Simulation summary

- zircon-type HfSiO₄, hydrogen–lanthanum complex (Hᵢ–La_Hf), global-minimum configuration found for each charge state: r2SCAN (remark: not checked against measurements) lowest eigenvalue of the elastic dipole tensor in charge state 0 (positive for lattice expansion) 24.8 eV, second-largest principal component of the elastic dipole tensor for charge state 0 (positive if the defect expands the lattice) 27.4 eV, largest eigenvalue of the defect force-dipole tensor at charge 0 (positive when the defect expands the lattice) 32.4 eV
- A-La₂O₃, oxygen–germanium complex (Oᵢ–Ge_La), global-minimum configuration found for each charge state: r2SCAN (remark: the pair may not be bound; not checked against measurements) lowest principal value of the elastic dipole tensor for q = +1, E_F = E_VBM (positive = expansive) -11.8 eV, middle eigenvalue of the elastic dipole tensor, charge state +1, E_F at the valence band maximum (positive for lattice expansion) -5.5 eV, elastic dipole tensor, max. principal value (q = +1, E_F at VBM, > 0 for expansion) 6.0 eV
- aluminum nitride AlN, zirconium–germanium complex (Zr_Al–Ge_Al), global-minimum configuration found for each charge state: DD-r2SCAN (remark: the pair may not be bound; not checked against measurements) lowest principal value of the elastic dipole tensor for q = +2, E_F = E_VBM (positive = expansive) 7.3 eV, middle eigenvalue of the elastic dipole tensor, charge state +2, E_F at the valence band maximum (positive for lattice expansion) 9.1 eV, elastic dipole tensor, max. principal value (q = +2, E_F at VBM, > 0 for expansion) 20.5 eV
- ordered Hf₀.₅Zr₀.₅O₂ [Pc, no. 7], oxygen–tantalum complex (Oᵢ–Ta_Hf), alloy with ordered site occupancies, energetically preferred defect structure taken separately for each charge: DD-r2SCAN (remark: not checked against measurements) lowest principal value of the elastic dipole tensor for q = +1, E_F = E_VBM (positive = expansive) -6.4 eV, middle eigenvalue of the elastic dipole tensor, charge state +1, E_F at the valence band maximum (positive for lattice expansion) 5.3 eV, elastic dipole tensor, max. principal value (q = +1, E_F at VBM, > 0 for expansion) 10.6 eV
- rutile SnO2 [P42/mnm], Hg on Sn's site, in its lowest form at each charge: HSE06 (remark: the supercell may bias an open shell's anisotropy; not checked against measurements) lowest eigenvalue of the elastic dipole tensor in charge state 0 (positive for lattice expansion) 4.6 eV, second-largest principal component of the elastic dipole tensor for charge state 0 (positive if the defect expands the lattice) 5.6 eV, largest eigenvalue of the defect force-dipole tensor at charge 0 (positive when the defect expands the lattice) 8.7 eV
- monoclinic HfO2 [P21/c], Ba on Hf's site next to Ti on Hf's site, in its lowest form at each charge: DD-r2SCAN (remark: the supercell may bias an open shell's anisotropy; not checked against measurements) lowest principal value of the elastic dipole tensor for q = -3, E_F = E_VBM (positive = expansive) 18.3 eV, middle eigenvalue of the elastic dipole tensor, charge state -3, E_F at the valence band maximum (positive for lattice expansion) 22.9 eV, elastic dipole tensor, max. principal value (q = -3, E_F at VBM, > 0 for expansion) 45.9 eV
- gallium arsenide GaAs, nitrogen–gallium complex (N_As–Ga_As), global-minimum configuration found for each charge state: DD-r2SCAN lowest principal value of the elastic dipole tensor for q = -1, E_F = E_VBM (positive = expansive) -14.2 eV, middle eigenvalue of the elastic dipole tensor, charge state -1, E_F at the valence band maximum (positive for lattice expansion) -11.1 eV, elastic dipole tensor, max. principal value (q = -1, E_F at VBM, > 0 for expansion) -10.1 eV
- monoclinic ZrO2 [P21/c], Cl on O's site next to Ga on Zr's site, in its lowest form at each charge: DD-r2SCAN (remark: not checked against measurements) lowest eigenvalue of the elastic dipole tensor in charge state 0 (positive for lattice expansion) -3.0 eV, second-largest principal component of the elastic dipole tensor for charge state 0 (positive if the defect expands the lattice) 9.9 eV, largest eigenvalue of the defect force-dipole tensor at charge 0 (positive when the defect expands the lattice) 15.2 eV
- rutile GeO₂ [P4₂/mnm, no. 136], osmium atom occupying a germanium lattice site (Os_Ge), global-minimum configuration found for each charge state: DD-r2SCAN (remark: the spin is unsure; the supercell may bias an open shell's anisotropy; not checked against measurements) lowest principal value of the elastic dipole tensor for q = +1, E_F = E_VBM (positive = expansive) 6.7 eV, middle eigenvalue of the elastic dipole tensor, charge state +1, E_F at the valence band maximum (positive for lattice expansion) 9.7 eV, elastic dipole tensor, max. principal value (q = +1, E_F at VBM, > 0 for expansion) 13.5 eV
- alpha-Al₂O₃ [R-3c, no. 167], zinc–silicon complex (Zn_Al–Si_Al), global-minimum configuration found for each charge state: HSE06 (remark: the supercell may bias an open shell's anisotropy; not checked against measurements) lowest principal value of the elastic dipole tensor for q = +1, E_F = E_VBM (positive = expansive) -2.3 eV, middle eigenvalue of the elastic dipole tensor, charge state +1, E_F at the valence band maximum (positive for lattice expansion) 1.3 eV, elastic dipole tensor, max. principal value (q = +1, E_F at VBM, > 0 for expansion) 8.6 eV
- Si, zinc–selenium complex (Zn_Si–Se_Si), global-minimum configuration found for each charge state: HSE06 lowest principal value of the elastic dipole tensor for q = +1, E_F = E_VBM (positive = expansive) 0.1 eV, middle eigenvalue of the elastic dipole tensor, charge state +1, E_F at the valence band maximum (positive for lattice expansion) 6.6 eV, elastic dipole tensor, max. principal value (q = +1, E_F at VBM, > 0 for expansion) 7.1 eV
- CuAu-type In₀.₅Ga₀.₅As, mercury atom occupying a gallium lattice site (Hg_Ga), alloy with ordered site occupancies, energetically preferred defect structure taken separately for each charge: DD-r2SCAN (remark: not checked against measurements) lowest principal value of the elastic dipole tensor for q = -1, E_F = E_VBM (positive = expansive) 3.7 eV, middle eigenvalue of the elastic dipole tensor, charge state -1, E_F at the valence band maximum (positive for lattice expansion) 3.7 eV, elastic dipole tensor, max. principal value (q = -1, E_F at VBM, > 0 for expansion) 5.4 eV